DFT results

Within DD-PBE0 on HSE06 geometries, gold at a substitutional site in C (Fd-3m) (charge -1, spin 1, about C3v symmetry, nucleus: Au with 6 C at 1.89 to 2.54 Å, part of the defect and with the most spin) is found to have a Voronoi spin population of the atom of 0.477 electrons.